Calculated properties

formula & space group & case & theory & remark & ω_max(Γ) [1/cm] \\
\hline
FeSi-type chromium monosilicide & - & - & PBEsol & without LO-TO splitting & 487 \\
tetragonal Zr₂TiCu & P4/mmm & - & HSE06 & without LO-TO splitting & 244 \\
cubic Ag₇Cu & Fm3̄m & - & MACE-MPA-0 (machine-learned potential) & without LO-TO splitting & 165 \\
tetragonal Pd₄Cu & I4/mmm & - & EAM (force field) & without LO-TO splitting & 219 \\
Li3Sc3Ag3Al2Ga & Imm2 & +0.5% biaxial strain in the (001) plane & PBEsol & without LO-TO splitting & 398 \\
MgLaIrGe2 & I-4m2 & - & HSE06 & without LO-TO splitting & 315 \\
orthorhombic Mg₂CdZnSe₄ & Amm2 & - & PBEsol & without LO-TO splitting & 297 \\
monoclinic ZrMoS₄ & Pm & +3% biaxial strain in the (001) plane & r2SCAN+D3(BJ) & without LO-TO splitting & 382 \\
MgCu2HfTe4 & I-42m & - & r2SCAN+D3(BJ) & without LO-TO splitting & 254 \\
hexagonal dimanganese nitride & P6₃/mmc & - & LDA & without LO-TO splitting & 632 \\
rhombohedral BaPbI & R3̄m & +3% uniaxial strain along [11-20] & r2SCAN+D3(BJ) & without LO-TO splitting & 118 \\
tetragonal YCoP₂ & I4̄m2 & - & r²SCAN & without LO-TO splitting & 395 \\
trigonal NaLiCdO₂ & P3m1 & +3% biaxial strain in the (11-20) plane & PBEsol & without LO-TO splitting & 482 \\
Zn2P & Fm-3m & - & r²SCAN & without LO-TO splitting & 171 \\
B2PSb & R3m & +3% biaxial strain in the (0001) plane & r²SCAN & without LO-TO splitting & 747 \\
tetragonal Ti₃RuRh₂ & P4/mmm & - & HSE06 & without LO-TO splitting & 279 \\
tetragonal SrGaScS₄ & P4/nbm & - & MACE-MPA-0 (machine-learned potential) & without LO-TO splitting & 406 \\
trigonal AgTlGeCl₆ & P312 & - & r²SCAN & without LO-TO splitting & 296 \\
cubic NbRh₂Al & Fm3̄m & - & PET-MAD-S 1.6 (machine-learned potential) & without LO-TO splitting & 267 \\
orthorhombic MnPt₂ & Immm & - & PBEsol & not the ground state; without LO-TO splitting & 226 \\
tetragonal TiCo₂Al₂ & I4/mmm & at 4 GPa & PBEsol & without LO-TO splitting & 347 \\
tetragonal YMn₂Ge₂ & I4/mmm & - & PBEsol & without LO-TO splitting & 302 \\
Al3NPAs & P3m1 & +2% uniaxial strain along [1-100] & r²SCAN & without LO-TO splitting & 718 \\
Hg5S4Te & R3m & - & r²SCAN & without LO-TO splitting & 276 \\